Simulation summary

r²SCAN+rVV10 run on hydroxylated monoclinic ZrO₂(1̄11) surface (4.5 bridging OH/nm²), surface Zr atom (bonded to 6 O, and to Br of the adsorbate; 1.5 Å below the adsorbate-free surface's top heavy atom; one of 2 alike) beside intact adsorbed HfBr4, θ = 0.75 nm⁻² (remark: a bond of the surface opens) finished: shortest bond length Zr-O = 2.03 Å, longest bond length Zr-O = 2.30 Å, bond length Zr-Br (to the adsorbate) = 3.08 Å